gas-phase reaction Bi(NEt2)3 + NH3 → Bi(NH2)(NEt2)2 + HNEt2 / transition-state theory on r²SCAN-D4//PBE0-D3(BJ) (remark: not checked against measurements; the barrier from the reactants' complex may be much higher) / log10 of the rate per molecule in s⁻¹ under 100 Pa of the co-reactant (200 °C): -2.8 / log10 of the rate per molecule in s⁻¹ under 100 Pa of the co-reactant (300 °C): -2.0 / log10 of the rate per molecule in s⁻¹ under 100 Pa of the co-reactant (400 °C): -1.3
In-Zn-O in the amorphous phase (In:Zn at. ratio 1:3), H on metal at an O vacancy holding one H (charge -1; with two electrons trapped on metals) / LAK on r²SCAN geometries (remark: such values missed their lab check, which had only other elements; a learned potential made the glass; most sites may ionize in a larger cell; some sites include a lasting rearrangement of the glass; most sites are probably less stable than at charge +1) / size of the quadrupole coupling C_Q of ²H (mean over 9 sites): 0.067 MHz / size of the quadrupole coupling C_Q of ²H (lowest of 9 sites): 0.042 MHz / size of the quadrupole coupling C_Q of ²H (highest of 9 sites): 0.085 MHz / scatter (1σ) of the size of the quadrupole coupling C_Q of ²H (over 9 sites): 0.013 MHz / size of the quadrupole coupling C_Q of ²H (mean over the 4 sites where it's bonded to 1 In and 1 Zn): 0.072 MHz / size of the quadrupole coupling C_Q of ²H (mean over the 4 sites where it's bonded to 2 Zn): 0.064 MHz
F⁺ fragment ion production via e⁻ + PtF4 → PtF3 + F⁺ + 2e⁻ in the gas phase / CCSD(T)//ωB97X-D3(BJ) (remark: not checked against measurements) / thermochemical threshold energy at 0 K: 20.26 eV
bixbyite diindium trioxide, Cr_{In}, on the In site with 6 O neighbours at a mean 2.19 Å, net spin 1 μB at charge +2 and 2 μB at charge +1 / r²SCAN (remark: the host also self-traps holes; such barriers missed their lab check, and real ones can be far lower) / classical capture barrier from the configuration-coordinate curves (hole capture at charge +1): 0.08 eV
P–Zn pair (neutral atoms, isolated), lowest electronic state found, head-on collision, by centre-of-mass energy / scalar-relativistic ωB97M-V (remark: not checked against measurements) / distance of closest approach (at 1000 eV): 0.4774 Å / distance of closest approach (at 3000 eV): 0.3189 Å
monoclinic ZrO2 (P21/c), La on Zr's site, charge +2, spin 3/2, about C1 symmetry, nucleus: O with 3 Zr at 2.16 to 2.30 Å and 1 O at 2.39 Å, with the most spin / r²SCAN on HSE06 geometries (remark: a lower, rearranged state exists; in a test radical the isotropic part was over 25% off the all-electron value) / isotropic ¹⁷O hyperfine coupling a: -27.8 MHz / axial ¹⁷O hyperfine coupling b (A∥ = a + 2b): -35.5 MHz
gas-phase dissociative electron attachment e⁻ + GeMe3(OSiH3) → GeMe2(OSiH3) + CH3⁻ / r²SCAN-D4//ωB97X-D3(BJ) (remark: not checked against measurements) / thermochemical threshold energy at 0 K: 3.29 eV
the reaction CHC(CH)N* → CHCCH* + N* on Si-terminated CoSi2(111) / RPBE//rev-vdW-DF2 (remark: the surface itself rearranges; a much lower path may exist) / activation barrier from the adsorbed reactant: 1.82 eV
NiCp adsorbed on Al/Ni-terminated NiAl(110) precovered with 2.4 Ni(Cp) per nm², 1.64 nm² cell / r²SCAN+rVV10//rev-vdW-DF2 (remark: the same calculation in rev-vdW-DF2 missed its lab check on clean surfaces) / formation energy (against Ni(s), CH4(g) and H2(g)): 6.32 eV
C interstitial at the coincidence-lattice interface between Al3Sc(111) and Ti(0001), one solute atom per 0.87 nm², matched at 1:4 surface cells, rotated by 0°, Ti strained by -1.6% and -1.6% / r²SCAN (remark: this method missed its lab check; an idealized interface, with no sites tried inside the Ti; a lower, rearranged form isn't counted; the conductor would break within itself first) / Rice-Wang change in the work of separation per solute atom (negative if embrittling) (solute on the Ti fracture surface): 0.13 eV / change in the work of separation per area (solute on the Ti fracture surface): 0.02 J/m²
the reaction CNH* → NH* + C* on Ni(111) / rev-vdW-DF2 (remark: this method missed its lab check) / activation barrier from the adsorbed reactant: 1.55 eV
hydroxylated anatase TiO2 (001) slab, 4.7 terminal OH per nm², 3.1 OH per nm² replaced by Br, 1.28 nm² cell / rev-vdW-DF2//r²SCAN+rVV10 / shift of the vacuum level from the unmodified surface (against the potential deep in the slab): 0.53 eV